Computed values

Formula	Space group	Theory	Result
monoclinic cesium yttrium thorium telluride Cs$_3$YTh$_2$Te$_6$	C2/m, monoclinic	r²SCAN+rVV10	resistivity times mean free path along worst axis 125 ×10⁻¹⁶ Ω m²
orthorhombic intermetallic CrNiRhIr	Pmm2, orthorhombic	DFT-r2SCAN	unscreened plasma energy of free electrons 5.98 eV; least unscreened plasma energy over polarisations 5.51 eV; lowest plasmon 23.54 eV; plasmonic quality −ε1/ε2 at 633 nm 0.27; sunlight absorbed by an opaque piece 29 %; daylight through a 10 nm film 12 %
K2NiBr6	Fm-3m	r²SCAN+U+rVV10	states at the Fermi level 0.50 per eV per atom
Pr(SO4)Cl	P21/c	DFT-r2SCAN	mean Bader basin volume (Pr) 17.0 Å³; mean Bader basin volume (S) 3.4 Å³; mean Bader basin volume (Cl) 27.6 Å³; mean Bader basin volume (O) 14.6 Å³
orthorhombic WK$_3$OS$_3$Cl	Pca2$_1$, orthorhombic	r²SCAN+rVV10	electrons per atom (filled shells, K 3p) 6.0; band centre from the valence band top (filled shells, K 3p) -12.09 eV; electrons per atom (filled shells, W 5d) 4.1; band centre from the valence band top (filled shells, W 5d) -3.25 eV; electrons per atom (filled shells, O 2p) 4.7; band centre from the valence band top (filled shells, O 2p) -3.30 eV
zinc-blende HgSe	F-43m	r²SCAN+rVV10	sunlight absorbed by an opaque piece 69 %; daylight through a 10 nm film 44 %; mean interband ε2 from 800 to 2500 nm 4.6
tetragonal VBaSi$_2$O$_7$	I4/m, tetragonal	r²SCAN+U	electrons per atom (filled shells, Ba 5p) 5.9; band centre from the valence band top (filled shells, Ba 5p) -12.31 eV; electrons per atom (filled shells, V 3d) 3.0; band centre from the valence band top (filled shells, V 3d) -3.61 eV; electrons per atom (filled shells, Si 3p) 0.9; band centre from the valence band top (filled shells, Si 3p) -6.38 eV
triclinic lithium thallium palladium bromide Li$_2$TlPdBr$_6$	P$\bar{1}$, triclinic	r²SCAN+rVV10 shifted to the HSE06 gap	refractive index at long wavelengths 2.40; electronic permittivity 5.74; refractive index at 589 nm 3.00; birefringence at long wavelengths 0.210; birefringence at 589 nm 0.817; onset of direct absorption at 1 per μm 1.28 eV
rhombohedral strontium cobalt boride SrCo$_{12}$B$_6$	R$\bar{3}$m, rhombohedral	DFT-r2SCAN	field gradient Vzz (Sr) 1.09 ×10²¹ V/m²; field gradient's asymmetry (Sr) 0.00; quadrupole coupling size (Sr) 8.06 MHz; highest NQR line (Sr) 1.34 MHz; field gradient Vzz (B) 0.69 ×10²¹ V/m²; field gradient's asymmetry (B) 0.52
CaAuInGa	Amm2	DFT-r2SCAN	theoretical band gap 0.0 eV
tetragonal lanthanum magnesium germanide La$_2$MgGe$_2$	P4/mbm, tetragonal	DFT-r2SCAN	field gradient Vzz (La) 7.52 ×10²¹ V/m²; field gradient's asymmetry (La) 0.45; quadrupole coupling size (La) 37.5 MHz; highest NQR line (La) 7.86 MHz; field gradient Vzz (Mg) -0.26 ×10²¹ V/m²; field gradient's asymmetry (Mg) 0.00
monoclinic calcium lanthanum yttrium telluride CaLaY$_2$Te$_4$	P2/m, monoclinic	r²SCAN+rVV10	field gradient Vzz (Ca) -0.03 ×10²¹ V/m²; field gradient Vzz (La) 0.64 ×10²¹ V/m²; field gradient's asymmetry (La) 0.06; quadrupole coupling size (La) 3.17 MHz; highest NQR line (La) 0.679 MHz